Simulation summary

crystal, space group, system, functional, remark, result
CH3CH(a) → CH3C(a) + H(a) on the Si-terminated (111) face of NiSi2, -, -, RPBE//rev-vdW-DF2, -, energy barrier for the surface reaction from the adsorbed initial state 1.57 eV
N on O's site in amorphous In-Ga-Zn oxide (In:Ga:Zn = 4:1:1), -, "mean over sites, Fermi level at the conduction band minimum, against ½N2 and ½O2", r2SCAN meta-GGA, "a learned potential made the glass; not checked against measurements, and a related check on crystals missed; a single hole may be bound too weakly", E^f (q = 0) 4.71 eV
germanium, -, "substitutional C neighboring a vacancy, net spin 0 μB at charge 0 and 1 μB at charge -1", HISS, the spin is unsure; may be a broken-symmetry spin state; such values missed their lab check, full width at half maximum of the emission band at 0 K for hole capture at charge -1 0.10 eV
α-cristobalite SiO2(101) with 4.9 single silanols per nm², -, "Cl atom (bonded to Nb; Cl-Nb 2.26 Å) of intact adsorbed NbCl5, coverage 0.61 per nm²", r²SCAN ΔSCF on r²SCAN+rVV10 geometries, "its lab check passed, but had no case like this", Cl 2p3/2 XPS binding energy referred to the vacuum level of the surface before adsorption and calibrated to a single measured peak 205.29 eV
rhombohedral LaAlO3, R-3c, Cl on O's site, r²SCAN with HSE06 band edges + a hydrogenic model with r²SCAN's band mass, r2SCAN misplaces the host's 4f levels; the host's gap may be too narrow; this method missed its lab check, (+/0) thermodynamic transition level above the valence band edge 5.30 eV; (+/0) thermodynamic transition level below the conduction band edge 0.01 eV
amorphous In-Ga-Zn-O (In:Ga:Zn = 1:3:2), -, "In atom (neighbours O at 2.11, 2.12, 2.15 and 2.19 Å; H at 1.80 Å; nearest metal Zn at 3.00 Å; 1.8 Å from the defect) at interstitial H (charge -1; as H on metal; nearest metals In at 1.8 Å, Zn at 2.0 Å, In at 2.8 Å, Ga at 2.9 Å and Zn at 3.2 Å)", r2SCAN meta-GGA, "not checked against measurements; a learned potential made the glass; usually not the lowest form at this charge; without the cell's charged background, about 0.2 eV higher per unit of positive charge; with the core hole its sign may differ", initial-state contribution to the In 1s binding energy shift from the average over In atoms in the defect-free film -0.10 eV; initial-state In 1s core-level shift (CLS) from the same atom's binding energy in the pristine structure -0.50 eV
"SiH2(NEt2)2 adsorbed on hydroxylated hexagonal La2O3(0001), with 10.0 OH per nm²", -, "coverage 0.83 per nm², intact", r²SCAN+rVV10, "one of several forms of this termination; the surface is metastable, as it has a lower form; a bond of the surface opens", surface preparation energy (distortion to the adsorption geometry) 1.17 eV; adsorbate preparation energy 1.91 eV; interaction energy between the deformed adsorbate and the deformed surface -4.50 eV; dispersion component of the adsorption energy from the nonlocal correlation functional -0.78 eV
the reaction cyclo[CH2CH2CH2CHCH]* → cyclo[CH2CH2CHCHCH]* + H* on Mo(321), -, -, harmonic transition-state theory on optB88-vdW//rev-vdW-DF2, the same calculation in rev-vdW-DF2 missed its lab check on barriers, "log10(k_1/s⁻¹), forward step, T = 200 °C 9.2; log10(k_1/s⁻¹), forward step, T = 300 °C 9.7; log10(k_1/s⁻¹), forward step, T = 400 °C 10.1; log10(k_rev/s⁻¹) at 300 °C, per site at unit coverages 3.7; log10 γ at 300 °C, γ = reaction probability per gas-surface collision 0.0"
amorphous In-Ga-Zn-O (In:Ga:Zn = 1:1:4), -, "Zn atom (bonded to 4 O; 3.75 Å from the defect) at interstitial H (charge -1; as H on metal; nearest metals Zn at 1.7 Å, In at 1.9 Å, Zn at 2.5 Å, In at 2.9 Å and Zn at 3.2 Å)", r2SCAN meta-GGA, "not checked against measurements; a learned potential made the glass; usually not the lowest form at this charge; without the cell's charged background, about 0.2 eV higher per unit of positive charge; with the core hole its sign may differ", initial-state contribution to the Zn 1s binding energy shift from the average over Zn atoms in the defect-free film -0.46 eV; initial-state Zn 1s core-level shift (CLS) from the same atom's binding energy in the pristine structure -0.18 eV
antipolar Pbca Hf0.5Zr0.5O2 co-doped with 6.25% Sc on the cation sublattice and 3.12% F on the anion sublattice, -, "stress-free, one quasi-random Hf15Zr15Sc2O62F2 cell", r²SCAN+rVV10, -, effective CN of O 3.5; average length of bonds to O 2.137 angstrom; effective CN of F 2.9; average length of bonds to F 2.211 angstrom
Σ9 (221)[1-10] symmetric tilt grain boundary in bcc Ta, -, -, r2SCAN meta-GGA, not checked against measurements; may depend on the cell's size, "work of decohesion to relaxed, pristine free surfaces 4.41 J/m²"
first transition state in the aqueous cleavage of the Si-O bond of Si(OH)-O at a bridgehead of the cage Si(OSiH2O)3SiH (a cluster model of SiO2) by acid hydrolysis with H3O⁺, -, "3 further explicit waters, etchant at 1 mol/L, associative path; at this point: Si-O forms and H transfer", B3LYP-D4/C-PCM, -, Si-O bond distance (bond to the leaving group) 1.722 angstrom; magnitude of the imaginary frequency ν‡ 78 cm⁻¹; Si-O distance (forming bond) 2.162 angstrom; entering group–reaction centre–leaving group angle 180 degrees